formula	space group	system	theory	theoretical band gap [eV]	measured
CuAgCdI4	C2	-	HLE16	2.92	-
Ag2H2F5	Immm	(100) surface, 5.3 Å film	HSE06	0.00	-
BaMgPtGe₂	#119	-	HSE03	0.00	-
Ru₄Ni₃	#12	(001) surface, 15.2 Å thick	HSE06	0.00	-
CdHgTe2	P21/c	sheet, 3 layers	HSE12	1.67	-
TiTe	P4/nmm	-	HISS	0.00	-
hexagonal potassium bismuthide	#194	(0001) surface, 16.3 Å thick	HSE06	0.60	-
CeRuSn	#12	(010) surface, 7.1 Å thick	r2SCAN	0.00	-
RuSb	#62	(010) surface, 5.7 Å thick	r2SCAN	0.00	bulk RuSb (Pnma): band gap = 0 eV (a metal, no gap)
SrTlO₂Br	#11	(010) surface, 6.5 Å thick	HSE03	3.24	-
KLi2Sb	Pmmn	(010) surface, 14.0 Å film	HSE06	1.54	-
PtCuAl4	C2/m	(001) surface, 14.1 Å film	PBEsol	0.00	-
Sc₄Pt₂AgZn	#166	(112̄0) surface, 4.7 Å thick	r2SCAN	0.00	-
ordered Mg₀.₂Cd₀.₈Se	-	thin (010)-oriented layer, film thickness ~9 Å, {110}-oriented with respect to the parent cubic axes	GAM	1.72	-
RhO2	Pa-3	(110) surface, 5.1 Å film	HSE06	0.00	-
La6GeTe3S2	C2/m	-	HSE06	0.00	-
marcasite-type nickel diselenide	-	(100) surface, 7.3 Å thick	LDA	0.00	-
RuNi₂Cu	#160	(112̄0) surface, 6.4 Å thick	HSE06	0.00	-
gamma′-NbCo₃	-	-	MS1	0.00	-
Ni2AuSn2	P3m1	-	HSE12+SOC	0.00	-
Ba₃AsPO₂Se₆	#156	-	HSE06	1.66	-
Y₆P₅As	#12	-	HSE06	0.00	-
NdRh₂P₂	#129	(100) surface, 4.1 Å thick	PBEsol	0.00	-
ScV2	I4/mmm	(101) surface, 9.0 Å film	HSE06	0.00	-